Calculated properties

| Compound | Space group | Method | Remark | Result |
|---|---|---|---|---|
| Y$_6$RuIr$_5$ | Immm, no. 71 | r²SCAN | - | interband ε2 (3 eV) 7.8; interband ε2 (5 eV) 13 |
| Ba$_2$Pd$_2$Au | C2/m, no. 12 | r²SCAN | - | interband ε2 (3 eV) 9.9; interband ε2 (5 eV) 4.3 |
| SrMgBiH | P4/nmm | r²SCAN | - | electron density of states mass 0.56 m_e; effective density of conduction states at 300 K 1e+19 per cm³; distance to the next conduction band 0.00 eV; hole mass 0.39 m_e; hole density of states mass 0.54 m_e; effective density of valence states at 300 K 1e+19 per cm³ |
| In$_5$Ga$_2$Sn | P$\bar{1}$, no. 2 | r²SCAN | - | formation energy 0.06 eV per atom |
| Cs$_3$ErSc$_2$Te$_6$ | C2/m, no. 12 | r2SCAN+rVV10 | - | volume 36.3 Å³ per atom |
| La$_2$Ni$_3$Zn$_2$ | C2/m, no. 12 | r²SCAN | - | electrons per atom (filled shells, La 5d) 2.4; band centre from the Fermi level (filled shells, La 5d) -2.22 eV; electrons per atom (filled shells, La 4f) 0.2; band centre from the Fermi level (filled shells, La 4f) -1.71 eV; electrons per atom (filled shells, Ni 3d) 8.9; band centre from the Fermi level (filled shells, Ni 3d) -1.87 eV |
| Eu$_4$BiI$_5$ | C2/m, no. 12 | r2SCAN+rVV10 | - | hole mass (along b) 1.2 m_e; hole mass (at 5° from c) 23 m_e |
| Mg$_2$Pd$_3$Sn | R$\bar{3}$m, no. 166 | r²SCAN | - | states at the Fermi level per eV per atom of its element (Pd 4d) 0.13; states at the Fermi level per eV per atom of its element (Sn 5s) 0.019; states at the Fermi level per eV per atom of its element (Sn 5p) 0.35 |
| HgTl$_2$Pb$_2$ | I4/mmm, no. 139 | r²SCAN | - | unscreened plasma energy of free electrons 6.76 eV; least unscreened plasma energy over polarisations 6.53 eV; lowest plasmon 10.46 eV; plasmonic quality −ε1/ε2 at 633 nm 0.87; sunlight absorbed by an opaque piece 25 %; daylight through a 10 nm film 17 % |
| MgTaRu2 | P4/mmm | r²SCAN | - | quadrupole coupling size (Ta) 440 MHz; highest NQR line (Ta) 94.4 MHz; field gradient Vzz (Ru) -2.94 ×10²¹ V/m²; field gradient's asymmetry (Ru) 0.00; quadrupole coupling size (Ru) 32.6 MHz; highest NQR line (Ru) 9.79 MHz |
| YbP$_2$O$_6$ | Cc, no. 9 | r²SCAN | - | formation energy -2.67 eV per atom |
| Ag$_3$HfS$_4$ | P$\bar{4}$3m, no. 215 | r2SCAN+rVV10 | metallic, and in good metals electrons carry most of the heat | bulk over shear modulus 3.21; longitudinal sound speed 2.82 km/s; transverse sound speed 1.32 km/s; mean sound speed 1.49 km/s; Debye temperature 147 K; minimum lattice thermal conductivity 0.33 W/(m K) |
| Na3Mn2PuO6 | C2/m | r2SCAN+U shifted to the HSE06 gap | - | refractive index at 589 nm (at 28° from a) 1.69; refractive index at 589 nm (nearly perpendicular to the ab plane) 1.92; refractive index at 589 nm (at 29° from b) 2.13 |
| EuIrIn$_4$ | Cmcm, no. 63 | r²SCAN | - | interband ε2 (3 eV) 12; interband ε2 (5 eV) 6.4 |
| DyFeO$_3$ orthoferrite | - | r2SCAN+U | - | distance to the next valence band of its spin 0.00 eV |
| Sb$_2$O$_2$Se | I4/mmm, no. 139 | r²SCAN | - | field gradient Vzz (Sb) -8.34 ×10²¹ V/m²; field gradient's asymmetry (Sb) 0.00; quadrupole coupling size (Sb) 109 MHz; highest NQR line (Sb) 32.8 MHz; field gradient Vzz (O) -0.35 ×10²¹ V/m²; field gradient's asymmetry (O) 0.00 |
| Cr6CN3 | R3 | r²SCAN | - | plasma frequency 1.63 eV; rms Fermi velocity 1.54 ×10⁵ m/s; resistivity times mean free path 30.3 ×10⁻¹⁶ Ω m²; lowest plasma frequency 1.56 eV; highest plasma frequency 1.77 eV; resistivity times mean free path along best axis 26.8 ×10⁻¹⁶ Ω m² |
| LaThTaN$_4$ | I4mm, no. 107 | r²SCAN | - | electrons per atom (filled shells, La 5d) 1.5; band centre from the valence band top (filled shells, La 5d) -2.63 eV; electrons per atom (filled shells, La 4f) 0.2; band centre from the valence band top (filled shells, La 4f) -1.67 eV; electrons per atom (filled shells, Th 6d) 1.6; band centre from the valence band top (filled shells, Th 6d) -3.07 eV |
| VCoCuAl | F$\bar{4}$3m, no. 216 | r²SCAN | - | volume 12.1 Å³ per atom |
| Mg2Zn3 | Cmce | r²SCAN | - | states at the Fermi level 0.21 per eV per atom |
| LaHfIr2Zn | I-4m2 | r²SCAN | - | electrons per atom (filled shells, Ir 5d) 8.1; band centre from the Fermi level (filled shells, Ir 5d) -2.79 eV; electrons per atom (filled shells, Zn 3d) 9.9; band centre from the Fermi level (filled shells, Zn 3d) -7.18 eV |
| TmNi4B | P6/mmm | r²SCAN | - | elastic constant (C11) 294 GPa; elastic constant (C12) 110 GPa; elastic constant (C13) 124 GPa; elastic constant (C33) 334 GPa; elastic constant (C44) 77.7 GPa |
| Sc3Rh3Ge2As | P-62m | r²SCAN | - | formation energy -1.07 eV per atom |
| Th$_4$Sb$_2$AsP | P2/m, no. 10 | r2SCAN+rVV10 | - | interband ε2 (3 eV) 11; interband ε2 (5 eV) 7.9 |